Relaxed structures from a DFT study of Mn on In's site at the In core of the perfect 60° dislocation in InP (F-43m)

They can include metastable forms and reference structures, such as a clean host or a free molecule. Learned potentials proposed many of the starting structures, and made any amorphous part.

The defect in the dipole's cell (In287MnP288, net moment 4 μB), relaxed in r2SCAN:
576
Lattice="19.6787 -20.5315 -0.9592 23.5939 20.5315 0.4259 0 0 16.707" pbc="T T T"
P 23.921 -3.872 -0.071
In 19.055 -2.98 -0.076
In 26.333 -3.01 -0.062
P 16.709 -3.882 0.035
P 21.692 -7.368 0.094
P 29.086 -7.194 0.131
In 24.07 -6.451 0.074
P 31.572 -3.572 0.09
P 21.515 -17.529 0.217
In 23.972 -16.645 0.206
P 24.135 -14.083 0.228
In 26.578 -13.253 0.227
P 26.636 -10.67 0.184
Mn 21.787 -9.81 0.201
In 29.066 -9.81 0.212
In 16.916 -6.422 0.206
In 31.511 -6.23 0.189
P 11.42 -0.632 0.23
In 16.818 -16.665 0.277
P 16.972 -14.111 0.346
In 19.366 -13.181 0.278
P 19.493 -10.631 0.289
In 14.635 -9.849 0.402
P 14.555 -7.318 0.41
In 34.199 -2.893 0.41
P 12.251 -10.711 0.54
In 12.063 -3.084 0.451
In 9.829 -6.616 0.645
P 42.136 -0.463 0.589
In 37.473 0.441 0.621
P 35 -0.415 0.698
P 7.412 -7.33 0.77
P 9.802 -4.127 0.804
P 38.01 2.962 0.776
In 5.355 -2.93 0.935
In 33.452 4.067 0.946
In 35.865 7.305 0.895
P 33.446 6.573 1.007
P 6.034 -0.445 1.144
In 1.314 0.473 1.11
P 31.094 3.183 1.074
In 31.02 10.685 1.111
In 8.566 0.389 1.166
P 9.211 2.9 1.194
In 28.662 7.351 1.179
P 28.621 9.876 1.211
In 11.793 3.608 1.276
P 11.772 6.254 1.252
P 26.313 6.419 1.305
In 14.186 7.207 1.317
P 14.207 9.824 1.254
P 21.486 9.81 1.342
In 16.643 10.67 1.323
In 23.884 10.691 1.309
P 23.951 13.249 1.349
P 16.724 13.255 1.327
In 26.344 14.153 1.301
P 16.856 2.952 1.439
In 26.448 3.873 1.358
P 19.115 6.386 1.38
In 21.519 7.248 1.369
In 19.17 14.092 1.369
P 19.4 16.656 1.438
P 26.543 16.702 1.399
In 21.858 17.549 1.442
P 14.92 -0.556 1.464
P 24.107 2.952 1.467
In 19.263 3.82 1.469
In 17.264 0.401 1.626
P 22.159 -0.473 1.716
P 29.319 -0.424 1.711
In 24.523 0.417 1.706
P 20.28 -3.87 2.026
In 22.659 -3.004 1.989
In 31.422 0.852 2.017
P 27.672 -3.814 2.063
In 15.501 -3.005 2.104
In 30.112 -2.903 2.114
P 22.93 -10.652 2.194
P 25.359 -7.26 2.174
In 20.504 -6.437 2.156
In 27.778 -6.396 2.198
In 20.356 -16.648 2.309
In 22.943 -13.2 2.316
P 30.274 -10.726 2.312
In 18.207 -9.833 2.332
In 25.358 -9.843 2.252
P 18.112 -7.28 2.295
P 32.727 -7.165 2.301
P 17.937 -17.568 2.355
P 20.529 -14.096 2.35
In 15.813 -13.231 2.44
P 15.815 -10.694 2.48
In 13.367 -6.481 2.511
In 35.199 -6.391 2.452
P 13.22 -3.96 2.519
P 35.389 -3.811 2.506
In 11.056 -9.909 2.645
In 37.906 -2.992 2.571
P 11.018 -7.401 2.716
P 38.561 -0.485 2.702
In 41.013 0.437 2.683
In 34.047 0.682 2.827
In 6.286 -6.44 2.877
In 8.773 -3.173 2.92
In 36.954 3.922 2.876
P 6.372 -3.906 3.006
P 34.56 3.164 3.012
P 37.018 6.449 2.969
In 32.263 7.376 3.112
P 2.441 -0.425 3.195
In 4.911 0.469 3.227
In 29.919 4.047 3.175
P 32.223 9.888 3.184
P 9.519 -0.731 3.285
P 5.475 2.997 3.252
In 7.986 3.8 3.278
P 8.102 6.382 3.28
P 29.871 6.556 3.254
In 10.565 7.185 3.328
In 12.999 10.741 3.327
In 27.447 10.726 3.312
In 13.559 0.26 3.428
P 13.136 2.84 3.387
P 15.451 6.368 3.421
In 25.114 7.278 3.397
P 17.862 9.808 3.417
P 25.069 9.828 3.391
In 20.281 10.665 3.431
P 27.482 13.264 3.377
In 22.779 14.114 3.445
P 27.648 3.008 3.452
In 15.553 3.78 3.496
In 22.895 3.835 3.543
P 22.736 6.391 3.46
In 17.873 7.231 3.459
P 20.363 13.231 3.454
P 23.008 16.67 3.523
In 25.428 17.593 3.498
P 20.516 2.961 3.576
P 18.542 -0.467 3.754
P 25.758 -0.476 3.829
In 20.914 0.416 3.77
In 28.075 0.495 3.762
P 23.929 -3.856 4.106
In 19.054 -2.989 4.094
In 26.338 -2.998 4.114
P 16.708 -3.883 4.212
P 26.627 -10.671 4.35
In 21.792 -9.839 4.327
P 21.707 -7.27 4.279
P 29.083 -7.194 4.305
In 24.11 -6.422 4.251
P 31.571 -3.572 4.266
P 21.513 -17.531 4.391
In 23.971 -16.652 4.382
P 24.135 -14.088 4.4
In 26.579 -13.256 4.403
In 19.35 -13.236 4.441
P 19.38 -10.682 4.438
In 29.063 -9.809 4.382
In 16.913 -6.423 4.379
In 31.509 -6.231 4.364
P 11.419 -0.631 4.408
In 16.81 -16.677 4.452
P 16.953 -14.125 4.52
In 14.632 -9.848 4.579
P 14.554 -7.318 4.588
In 12.062 -3.083 4.628
In 34.198 -2.894 4.586
P 12.25 -10.711 4.718
In 9.829 -6.615 4.822
P 42.135 -0.464 4.765
In 37.469 0.438 4.797
P 7.413 -7.33 4.948
P 34.995 -0.416 4.875
P 9.802 -4.127 4.981
P 38.003 2.957 4.952
In 5.355 -2.93 5.113
In 33.453 4.067 5.123
In 35.864 7.305 5.072
P 33.446 6.573 5.184
P 6.033 -0.444 5.321
In 8.564 0.388 5.343
In 1.314 0.471 5.286
P 31.094 3.185 5.251
In 31.021 10.686 5.289
P 9.21 2.899 5.371
P 11.772 6.253 5.429
In 28.663 7.353 5.356
P 14.207 9.824 5.43
P 28.622 9.877 5.388
In 11.793 3.607 5.453
In 26.448 3.876 5.535
P 26.314 6.421 5.482
In 14.186 7.207 5.494
In 21.519 7.248 5.545
P 21.487 9.81 5.519
In 16.642 10.67 5.5
In 23.885 10.691 5.486
P 23.951 13.249 5.525
P 16.724 13.255 5.503
In 19.17 14.092 5.545
In 26.345 14.153 5.478
P 14.92 -0.557 5.64
P 16.856 2.95 5.615
P 24.108 2.956 5.644
In 19.263 3.82 5.646
P 19.116 6.386 5.556
P 19.399 16.655 5.614
P 26.543 16.702 5.576
In 21.858 17.548 5.619
In 17.264 0.398 5.8
P 22.161 -0.468 5.893
P 29.32 -0.422 5.888
In 24.524 0.422 5.883
P 20.28 -3.858 6.206
P 27.676 -3.808 6.24
In 22.662 -2.997 6.168
In 31.422 0.856 6.194
In 15.501 -3.006 6.281
In 30.116 -2.899 6.292
In 25.407 -9.825 6.438
P 25.37 -7.249 6.357
In 20.493 -6.413 6.363
In 27.791 -6.388 6.377
P 17.936 -17.569 6.532
In 20.356 -16.655 6.486
P 20.524 -14.099 6.527
In 22.942 -13.229 6.49
P 22.984 -10.665 6.452
P 30.271 -10.725 6.485
In 18.198 -9.826 6.531
P 18.111 -7.278 6.47
P 32.726 -7.164 6.477
In 15.811 -13.234 6.618
In 35.198 -6.391 6.628
P 15.813 -10.696 6.657
In 13.367 -6.481 6.689
P 13.22 -3.96 6.696
P 35.388 -3.811 6.682
In 37.906 -2.993 6.747
In 11.057 -9.909 6.823
P 11.018 -7.401 6.893
P 38.561 -0.486 6.879
In 41.014 0.435 6.86
In 34.046 0.683 7.005
In 6.287 -6.439 7.054
In 8.774 -3.172 7.097
In 36.953 3.922 7.053
P 37.017 6.448 7.146
P 6.372 -3.905 7.184
P 34.559 3.164 7.189
In 32.263 7.376 7.289
P 2.44 -0.425 7.372
In 4.91 0.469 7.405
P 5.474 2.996 7.43
In 29.919 4.049 7.352
P 29.872 6.557 7.431
P 32.224 9.888 7.361
P 9.52 -0.731 7.462
In 7.985 3.798 7.454
P 8.102 6.382 7.456
In 10.566 7.185 7.504
In 12.998 10.742 7.501
In 27.448 10.727 7.49
In 13.557 0.259 7.604
P 13.136 2.84 7.563
P 27.648 3.01 7.629
P 15.451 6.367 7.598
P 22.737 6.393 7.637
In 17.873 7.231 7.635
In 25.115 7.279 7.574
P 17.862 9.808 7.593
P 25.071 9.83 7.568
In 20.282 10.665 7.608
P 20.363 13.231 7.63
P 27.482 13.265 7.554
In 22.779 14.113 7.622
In 15.553 3.779 7.672
In 22.896 3.838 7.72
P 23.007 16.67 7.7
In 25.428 17.593 7.676
P 20.517 2.964 7.753
P 18.542 -0.462 7.932
In 20.915 0.42 7.947
In 28.076 0.497 7.938
P 25.759 -0.474 8.006
P 23.931 -3.851 8.284
In 19.053 -2.98 8.275
In 26.341 -2.995 8.292
In 24.117 -6.415 8.435
P 16.709 -3.883 8.388
P 31.573 -3.57 8.444
P 26.64 -10.671 8.537
P 21.711 -7.258 8.467
P 29.088 -7.192 8.484
In 31.514 -6.229 8.542
P 21.513 -17.53 8.57
In 16.81 -16.678 8.63
In 23.972 -16.652 8.561
P 24.135 -14.086 8.582
In 26.582 -13.257 8.581
In 19.351 -13.239 8.623
P 19.382 -10.683 8.621
In 21.783 -9.819 8.551
In 29.074 -9.807 8.564
In 16.914 -6.421 8.559
P 11.419 -0.631 8.588
P 16.953 -14.125 8.698
In 14.634 -9.849 8.759
P 14.555 -7.319 8.764
In 12.063 -3.082 8.805
In 34.2 -2.893 8.763
P 12.252 -10.71 8.896
P 42.135 -0.464 8.943
In 9.83 -6.615 8.999
In 37.47 0.438 8.974
P 7.414 -7.33 9.125
P 34.997 -0.415 9.052
P 38.004 2.957 9.129
P 9.803 -4.127 9.159
In 5.354 -2.928 9.29
In 33.453 4.068 9.3
In 35.865 7.305 9.25
P 31.095 3.186 9.428
P 33.446 6.574 9.361
P 6.032 -0.442 9.5
In 8.563 0.388 9.519
In 1.314 0.471 9.464
P 9.209 2.899 9.548
In 28.664 7.353 9.533
In 31.023 10.686 9.467
In 11.793 3.607 9.629
P 11.772 6.253 9.606
P 14.206 9.824 9.605
P 28.624 9.878 9.566
In 26.449 3.877 9.712
P 19.116 6.387 9.733
P 26.315 6.422 9.659
In 14.186 7.207 9.67
In 21.519 7.249 9.722
P 21.487 9.811 9.696
In 16.642 10.67 9.676
In 23.884 10.692 9.663
P 23.951 13.249 9.703
P 16.724 13.255 9.68
In 19.17 14.092 9.722
In 26.344 14.154 9.655
P 14.92 -0.557 9.816
P 16.856 2.953 9.792
P 24.109 2.958 9.821
In 19.263 3.821 9.822
P 19.399 16.655 9.791
P 26.542 16.703 9.754
In 21.858 17.548 9.796
In 17.263 0.401 9.978
P 22.161 -0.466 10.07
P 29.321 -0.421 10.064
In 24.525 0.423 10.06
In 22.662 -2.994 10.348
P 20.28 -3.853 10.385
P 27.678 -3.806 10.417
In 31.424 0.856 10.369
P 25.373 -7.246 10.538
In 15.501 -3.005 10.458
In 30.117 -2.898 10.469
In 25.411 -9.823 10.622
P 18.113 -7.276 10.649
In 20.494 -6.406 10.556
In 27.793 -6.386 10.556
P 17.937 -17.568 10.71
In 20.356 -16.652 10.665
P 20.525 -14.096 10.709
In 22.944 -13.224 10.675
P 22.988 -10.66 10.651
P 30.276 -10.725 10.666
In 18.206 -9.823 10.723
P 32.728 -7.164 10.655
In 15.815 -13.233 10.799
P 15.819 -10.695 10.836
In 35.2 -6.39 10.806
In 13.368 -6.481 10.866
P 13.221 -3.961 10.872
P 35.389 -3.81 10.86
In 37.907 -2.992 10.925
In 11.062 -9.908 11.003
In 41.014 0.436 11.037
P 11.019 -7.401 11.07
P 38.561 -0.485 11.056
In 6.286 -6.44 11.23
In 34.047 0.684 11.182
In 36.954 3.923 11.231
In 8.774 -3.172 11.274
P 37.019 6.449 11.323
P 6.373 -3.905 11.36
P 34.56 3.165 11.366
In 29.92 4.049 11.529
In 32.265 7.377 11.466
P 32.228 9.889 11.539
P 9.521 -0.731 11.639
P 2.44 -0.423 11.551
In 4.909 0.472 11.584
P 5.472 3.002 11.612
In 7.985 3.799 11.632
P 8.102 6.383 11.635
P 29.873 6.558 11.608
P 13.137 2.84 11.74
In 10.566 7.186 11.681
P 25.07 9.829 11.745
In 13.002 10.742 11.68
In 27.447 10.726 11.666
P 27.482 13.264 11.731
In 13.559 0.26 11.781
P 27.649 3.01 11.806
In 15.553 3.781 11.849
P 15.451 6.368 11.775
P 22.736 6.393 11.814
In 17.873 7.232 11.812
In 25.115 7.279 11.751
P 17.861 9.809 11.77
In 20.281 10.665 11.785
P 20.363 13.231 11.808
In 22.779 14.114 11.799
P 20.516 2.964 11.929
In 22.896 3.837 11.897
P 23.007 16.671 11.878
In 25.428 17.594 11.853
P 18.541 -0.459 12.109
In 20.914 0.42 12.124
In 28.077 0.497 12.115
P 25.76 -0.474 12.183
P 23.931 -3.851 12.461
In 19.052 -2.978 12.454
In 26.341 -2.995 12.469
In 24.114 -6.416 12.618
P 16.709 -3.882 12.564
P 31.573 -3.57 12.621
In 23.969 -16.641 12.744
P 26.642 -10.669 12.718
In 29.074 -9.807 12.742
P 21.71 -7.258 12.651
P 29.089 -7.192 12.663
In 16.917 -6.421 12.74
In 31.514 -6.229 12.719
P 21.513 -17.525 12.751
In 16.812 -16.674 12.808
P 24.131 -14.073 12.772
In 26.579 -13.254 12.758
In 19.356 -13.23 12.809
P 19.394 -10.677 12.809
In 21.807 -9.823 12.775
P 11.42 -0.631 12.762
P 16.958 -14.122 12.877
In 14.647 -9.847 12.942
P 14.557 -7.318 12.942
In 34.199 -2.893 12.941
In 12.063 -3.083 12.981
P 12.261 -10.709 13.075
P 42.135 -0.462 13.121
In 9.829 -6.615 13.176
P 34.996 -0.414 13.229
In 37.47 0.439 13.152
P 7.413 -7.33 13.301
P 9.803 -4.127 13.335
P 38.006 2.958 13.306
In 35.868 7.306 13.428
In 5.355 -2.93 13.466
In 33.454 4.068 13.477
P 33.449 6.574 13.539
In 1.313 0.475 13.643
P 31.096 3.185 13.606
In 31.021 10.685 13.642
P 6.034 -0.444 13.675
In 8.565 0.389 13.696
P 9.211 2.9 13.725
In 28.663 7.352 13.71
P 28.622 9.877 13.742
In 11.793 3.607 13.806
P 11.773 6.254 13.782
P 26.314 6.42 13.836
In 14.186 7.208 13.847
P 14.207 9.824 13.784
In 23.884 10.692 13.839
In 26.344 14.153 13.831
In 26.449 3.874 13.889
P 19.115 6.387 13.91
In 21.519 7.248 13.899
P 21.486 9.811 13.872
In 16.643 10.67 13.853
P 23.951 13.249 13.879
P 16.724 13.255 13.857
In 19.171 14.093 13.899
P 26.543 16.702 13.93
P 14.921 -0.556 13.993
P 16.856 2.953 13.969
P 24.108 2.955 13.998
In 19.263 3.821 13.999
P 19.4 16.656 13.969
In 21.858 17.549 13.973
P 22.16 -0.468 14.247
P 29.321 -0.422 14.241
In 17.263 0.402 14.156
In 24.524 0.42 14.237
In 22.661 -2.997 14.526
In 31.423 0.855 14.548
P 20.278 -3.852 14.561
P 27.676 -3.809 14.593
In 15.503 -3.005 14.635
In 30.116 -2.9 14.646
P 25.37 -7.253 14.714
In 27.787 -6.39 14.733
In 20.358 -16.637 14.846
P 30.275 -10.725 14.844
In 25.383 -9.835 14.794
P 18.116 -7.275 14.826
P 32.728 -7.164 14.832
In 20.504 -6.406 14.752
P 17.94 -17.563 14.888
P 20.533 -14.082 14.894
In 22.943 -13.171 14.862
P 22.958 -10.611 14.914
In 18.24 -9.824 14.932
In 15.82 -13.228 14.979
P 15.838 -10.69 15.019
In 13.367 -6.481 15.043
In 35.199 -6.39 14.983
P 13.221 -3.96 15.049
P 35.389 -3.81 15.036
In 37.907 -2.991 15.101
In 11.057 -9.909 15.175
P 11.018 -7.401 15.246
P 38.563 -0.484 15.233
In 41.015 0.44 15.215
In 6.286 -6.44 15.407
In 34.048 0.684 15.36
In 36.957 3.925 15.408
P 6.372 -3.906 15.536
In 8.773 -3.172 15.451
P 34.562 3.165 15.544
P 37.024 6.451 15.501
In 32.262 7.375 15.642
P 2.442 -0.425 15.726
In 29.917 4.045 15.706
P 32.223 9.887 15.714
P 9.52 -0.731 15.815
In 4.911 0.47 15.758
P 5.476 2.998 15.784
In 7.986 3.801 15.808
P 8.102 6.383 15.811
P 29.87 6.554 15.785
In 27.446 10.726 15.842
P 13.136 2.841 15.917
In 10.566 7.186 15.858
In 25.114 7.278 15.928
P 17.861 9.809 15.947
P 25.069 9.829 15.921
In 13.001 10.742 15.857
P 27.481 13.264 15.907
In 13.561 0.261 15.959
P 27.646 3.003 15.983
In 15.553 3.781 16.026
P 15.451 6.368 15.952
P 22.736 6.392 15.99
In 17.873 7.232 15.989
In 20.281 10.665 15.962
P 20.363 13.231 15.984
In 22.779 14.114 15.975
In 25.428 17.593 16.029
P 20.516 2.962 16.106
In 22.895 3.836 16.074
P 23.008 16.671 16.054
P 18.541 -0.46 16.286
In 20.915 0.418 16.301
In 28.072 0.488 16.292
P 25.754 -0.485 16.359
